Simulation summary

HSE06 on r2SCAN geometries predicts that substitutional Zn on the Al site at the Al-core 30° Shockley partial in AlAs (aluminum arsenide) (F-43m, #216) (Burgers vector 1/6⟨112⟩, line along ⟨110⟩, glide plane (111), core structure: glide set, with its core atoms paired along the line, one defect per 16.1 Å of line) (remark: the same calculation in r2SCAN missed its lab check in Si; includes the potential of a charged line, which depends on the cell) has a segregation energy from the bulk (charge state -1) to the dislocation core (charge state +1), Fermi level at mid-gap, sign chosen so that positive means attraction of 0.81 eV and a dislocation binding energy of the defect with charge -1, positive if attractive of -0.01 eV. dielectric-dependent r2SCAN hybrid on r2SCAN geometries gives W on Si's site at the Si core of the basal 30° Shockley partial in SiC (P63mc) (4H polytype, Burgers vector 1/3⟨1-100⟩, line along ⟨11-20⟩, glide plane (0001), core structure: glide set, with its core atoms paired along the line, one defect per 12.3 Å of line) (remark: the same calculation in r2SCAN missed its lab check in Si) a dislocation binding energy of the defect with charge +1, positive if attractive of 0.88 eV. dielectric-dependent r2SCAN hybrid on r2SCAN geometries gives cadmium on the gallium sublattice at a threading edge dislocation with b = 1/3⟨11-20⟩ in GaN (gallium(III) nitride) (P63mc, #186) (Burgers vector 1/3⟨11-20⟩, line along [0001], glide plane (1-100), core structure: 5/7 ring, one defect per 10.4 Å of line) (remark: the same calculation in r2SCAN missed its lab check in Si) a binding energy of the defect to the dislocation, positive for attraction, Fermi level 51% of the way from VBM to CBM, charge state 0 at the core vs -1 in the bulk of 1.62 eV. HSE06 on r2SCAN geometries gives 30° Shockley partial dislocation with an H interstitial in C (carbon) (Fd-3m, #227) (Burgers vector 1/6⟨112⟩, line along ⟨110⟩, glide plane (111), core structure: glide set, with its core atoms paired along the line, one defect per 10.1 Å of line) (remark: the same calculation in r2SCAN missed its lab check in Si; the core shifts or is rebuilt, so it depends on the defects' spacing) a dislocation binding energy for a Fermi level 0.07 eV above the valence band maximum, positive if attractive of 2.33 eV and a dislocation binding energy for a Fermi level 5.13 eV above the valence band maximum, positive if attractive of 3.89 eV. dielectric-dependent r2SCAN hybrid on r2SCAN geometries predicts that La interstitial at the perfect screw dislocation in Si (silicon) (Fd-3m, #227) (Burgers vector 1/2⟨110⟩, line along ⟨110⟩, core structure: glide set, reconstructed with a double period, one defect per 15.4 Å of line) (remark: the same calculation in r2SCAN missed its lab check; the clean core has a lower form, which was corrected for) has a dislocation binding energy of the defect with charge +1, positive if attractive of 3.58 eV. dielectric-dependent r2SCAN hybrid on r2SCAN geometries gives substitutional Se on the As site at the As-core 90° Shockley partial in GaAs (gallium(III) arsenide) (F-43m, #216) (Burgers vector 1/6⟨112⟩, line along ⟨110⟩, glide plane (111), core structure: glide set, with the double-period reconstruction, one defect per 16.0 Å of line) (remark: the same calculation in r2SCAN missed its lab check in Si; includes the potential of a charged line, which depends on the cell) a segregation energy from the bulk (charge state +1) to the dislocation core (charge state -1), Fermi level at mid-gap, sign chosen so that positive means attraction of 0.56 eV. dielectric-dependent r2SCAN hybrid on r2SCAN geometries gives O_P at the Ga core of the 30° Shockley partial dislocation in GaP (gallium(III) phosphide) (F-43m, #216) (Burgers vector 1/6⟨112⟩, line along ⟨110⟩, glide plane (111), core structure: glide set, with its core atoms paired along the line, one defect per 15.4 Å of line) (remark: the same calculation in r2SCAN missed its lab check in Si; includes the potential of a charged line, which depends on the cell) a dislocation binding energy of the defect with charge +1, positive if attractive of 0.91 eV. dielectric-dependent r2SCAN hybrid on r2SCAN geometries predicts that Cu_i at the In-terminated core of the 90° Shockley partial in InP (indium(III) phosphide) (F-43m, #216) (Burgers vector 1/6⟨112⟩, line along ⟨110⟩, glide plane (111), core structure: glide set, with the double-period reconstruction, one defect per 16.7 Å of line) (remark: the same calculation in r2SCAN missed its lab check in Si; includes the potential of a charged line, which depends on the cell) has a dislocation binding energy of the defect with charge +1, positive if attractive of 0.84 eV.